DFT results

a-SiO₂ functionalized with OH at 4.1 groups/nm², C atom (in C6H16N, which has no bond to the surface; bonded to 3 H and C; one of 3 alike) of reacted NEt3 (turned into C6H16N (with H from the slab, with no bond to the surface)), coverage 0.69 per nm² by r2SCAN ΔSCF on r2SCAN+rVV10 geometries (remark: not checked against measurements; one small patch, and a learned potential made the glass; the surface is metastable, as it has a lower form; other products may be lower) => core-level C 1s binding-energy shift (relative to C bonded to 3 H and C in gaseous NEt3) 0.49 eV, initial-state part of the C 1s shift (relative to C bonded to 3 H and C in gaseous NEt3) 1.09 eV, final-state (screening) part of the C 1s shift (relative to C bonded to 3 H and C in gaseous NEt3) -0.60 eV
indium gallium zinc oxide (InGaZnO₄) (P2/m, monoclinic), Co_Ga center, Ga and Zn ordered in rows, charge +1, spin 3/2, about Cs symmetry, nucleus: O with 1 Co at 1.86 Å, 2 Zn at 2.01 Å and 1 Ga at 2.16 Å, 1.86 Å from the atom with the most spin by r2SCAN on HSE06 geometries (remark: the ground state is unsure; the sign means little, as η is near 1) => ¹⁷O nuclear quadrupole coupling e²Qq/h -3.89 MHz